First-principles data

Compound; Symmetry; System; Method; Remark; Result
Ga8PAs6Sb; Pm, No. 6; neutral V_Ga defect (site 3 of 8), pure-element reservoirs, 32-atom supercell; SCAN+rVV10; doubtful: it includes the strain energy of another functional's geometry; formation energy E_f 3.2 eV
MgZr6Bi2(10-10) surface; P-62m, No. 189; 6.7 Å thick film; DFT-r2SCAN; -; "average distance from each atom to its closest neighbor 2.883 Å; height difference between the highest and lowest nuclei in the film 4.724 Å; separation of the closest pair of atoms 2.741 Å"
MgZn5Ge3O12; P1, No. 1; -; DFT-PBEsol; -; "Γ-point frequency of the computational cell's topmost phonon branch 784.1 1/cm; alloy formation enthalpy from the R-3 parent compounds Zn2GeO4 and Mg2GeO4 -1.056 meV/atom"
BaAu6Si8; R-3; Ge substituting for Si (6-fold site), 1 in 16; DFT-PBEsol; -; substitution energy 0.2 eV
Y2PtZn3; Pmm2, No. 25; -; HSEsol; -; mean density of states in a window of roughly ±0.4 eV centred on EF 0.518 states/eV per atom
Y3Pd2; R-3, No. 148; Zr_Y defect (10-fold site), substitution level 1/18; r2SCAN+SOC; doubtful: it includes the strain energy of another functional's geometry; substitution energy 0.7 eV
MnCrGa; Fmm2; -; MACE-MPA-0 (machine-learned potential); -; volume per atom 13 Å³ per atom
CoNi2InSb(11-20) surface; P-6m2, No. 187; 4.1 Å thick film; r2SCAN+rVV10; -; γ_surf 1.4 J m-2